{"compound": "Pd8AuGe2", "space_group": "C2/m", "system": "-1.5% biaxial strain in the (001) plane", "method": "DFT-PBEsol", "near-Fermi-level density of states (DOS, window half-width ≈ 0.4 eV) [states/eV per atom]": 0.478, "strain energy [meV per atom]": 4.683, "average of the two in-plane principal stresses (tension taken as positive) [GPa]": -3.270}
{"compound": "TaFeTe2", "space_group": "P3m1, trigonal", "system": "parallel magnetic moments", "method": "rVV10", "near-Fermi-level density of states (DOS, window half-width ≈ 0.4 eV) [states/eV per atom]": 0.568, "DOS spin polarization near EF [%]": -52.56, "highest spin moment of any atom [μB]": 0.949}
{"compound": "CsUZrTe5", "space_group": "Pmma, orthorhombic", "system": "sheared by +0.75% between the [001] and [010] axes", "method": "DFT-PBEsol", "near-Fermi-level density of states (DOS, window half-width ≈ 0.4 eV) [states/eV per atom]": 0.885, "DOS spin polarization near EF [%]": 69.16, "highest spin moment of any atom [μB]": 1.784, "strain energy [meV per atom]": 0.059, "τ [GPa]": 0.076}
{"compound": "TiZr6Bi", "space_group": "P3, trigonal", "method": "DFT-HSE06", "near-Fermi-level density of states (DOS, window half-width ≈ 0.4 eV) [states/eV per atom]": 1.073}
{"compound": "Hf3Ni4Si4", "space_group": "Immm, orthorhombic", "method": "vdW-DF2", "near-Fermi-level density of states (DOS, window half-width ≈ 0.4 eV) [states/eV per atom]": 0.427}
{"compound": "WTa2Al8", "space_group": "C2/m, monoclinic", "method": "r2SCAN+rVV10", "near-Fermi-level density of states (DOS, window half-width ≈ 0.4 eV) [states/eV per atom]": 0.359}
{"compound": "La6Cu2ZnAg3", "space_group": "I4mm, tetragonal", "system": "at the lattice parameters of Y6Cu2ZnAg3", "method": "DFT-PBEsol", "near-Fermi-level density of states (DOS, window half-width ≈ 0.4 eV) [states/eV per atom]": 0.974}
{"compound": "Ti2NbCo6Ni3", "space_group": "R3m", "system": "+1% biaxial strain in the (11-20) plane, other dimensions held", "method": "DFT-PBEsol", "near-Fermi-level density of states (DOS, window half-width ≈ 0.4 eV) [states/eV per atom]": 1.162, "strain energy [meV per atom]": 3.913, "average of the two in-plane principal stresses (tension taken as positive) [GPa]": 5.317}
{"compound": "Pb6GeSi5", "space_group": "P3m1, trigonal", "method": "DFT-PBEsol", "near-Fermi-level density of states (DOS, window half-width ≈ 0.4 eV) [states/eV per atom]": 0.348}
{"compound": "PtPd3Fe4", "space_group": "I4/mmm", "system": "spins ferromagnetic", "method": "rMS-RPBEl", "near-Fermi-level density of states (DOS, window half-width ≈ 0.4 eV) [states/eV per atom]": 0.634, "DOS spin polarization near EF [%]": -49.40, "highest spin moment of any atom [μB]": 3.054}
{"compound": "Fe3Cu", "space_group": "Cmcm, orthorhombic", "method": "r2SCAN+rVV10", "near-Fermi-level density of states (DOS, window half-width ≈ 0.4 eV) [states/eV per atom]": 0.685, "DOS spin polarization near EF [%]": -58.30, "highest spin moment of any atom [μB]": 2.948, "mL (most magnetic element) [μB]": 0.037, "ΔE vs. P63/mmc order [meV per atom]": -45.27}
{"compound": "Ir2Pd2CoNi3Si4", "space_group": "Fmm2, orthorhombic", "system": "sheared by +2.25% between the [010] and [100] axes", "method": "MGGAC", "near-Fermi-level density of states (DOS, window half-width ≈ 0.4 eV) [states/eV per atom]": 0.482}
{"compound": "V3MoC4", "space_group": "I4/mmm, tetragonal", "method": "DFT-r2SCAN", "near-Fermi-level density of states (DOS, window half-width ≈ 0.4 eV) [states/eV per atom]": 0.559, "ΔE vs. P4/mmm order [meV per atom]": -6.226}
{"compound": "NbSn4S8Se2", "space_group": "P3m1, trigonal", "method": "OFR2", "near-Fermi-level density of states (DOS, window half-width ≈ 0.4 eV) [states/eV per atom]": 0.164}
{"compound": "MgIn5O8", "space_group": "F-43m", "method": "vdW-DF-cx", "near-Fermi-level density of states (DOS, window half-width ≈ 0.4 eV) [states/eV per atom]": 0.078}
{"compound": "Sc5Ge3", "space_group": "P63/mcm, hexagonal", "system": "uniaxially strained by +0.8% along [1-100]", "method": "DFT-r2SCAN", "near-Fermi-level density of states (DOS, window half-width ≈ 0.4 eV) [states/eV per atom]": 0.584, "strain energy [meV per atom]": 0.771, "σ (uniaxial, tension positive) [GPa]": 1.516}
{"compound": "Zr3Ni4Ge4", "space_group": "Immm", "method": "DFT-r2SCAN", "near-Fermi-level density of states (DOS, window half-width ≈ 0.4 eV) [states/eV per atom]": 0.406}
{"compound": "ZrNbCu2Sn4", "space_group": "Cm", "method": "r2SCAN+rVV10", "near-Fermi-level density of states (DOS, window half-width ≈ 0.4 eV) [states/eV per atom]": 0.308}
{"compound": "CrIn2Se2S2", "space_group": "Imma, orthorhombic", "system": "AFM, alternating (110) planes", "method": "DFT-r2SCAN", "near-Fermi-level density of states (DOS, window half-width ≈ 0.4 eV) [states/eV per atom]": 0.297, "highest spin moment of any atom [μB]": 3.376, "energy relative to the FM-initialized state [meV per Cr atom]": 42.42}
{"compound": "Ru5Sn2Si", "space_group": "I4/mmm", "method": "BEEF-vdW", "near-Fermi-level density of states (DOS, window half-width ≈ 0.4 eV) [states/eV per atom]": 0.853, "highest spin moment of any atom [μB]": 0.502}
{"compound": "PbHgSeTe", "space_group": "P3m1, trigonal", "system": "at the lattice parameters of CdHgSeTe", "method": "DFT-PBEsol", "near-Fermi-level density of states (DOS, window half-width ≈ 0.4 eV) [states/eV per atom]": 0.328}
{"compound": "CuSn2O3", "space_group": "P4mm, tetragonal", "method": "DFT (LDA)", "near-Fermi-level density of states (DOS, window half-width ≈ 0.4 eV) [states/eV per atom]": 0.325}
{"compound": "V3Pt5", "space_group": "P2/m, monoclinic", "system": "at the lattice parameters of Mn3Pt5", "method": "DFT-PBEsol", "near-Fermi-level density of states (DOS, window half-width ≈ 0.4 eV) [states/eV per atom]": 1.167}
{"compound": "La3Ni2S6", "space_group": "I4/mmm, tetragonal", "system": "-1.2% equibiaxial strain in (001)", "method": "rMS-RPBEl", "near-Fermi-level density of states (DOS, window half-width ≈ 0.4 eV) [states/eV per atom]": 0.436}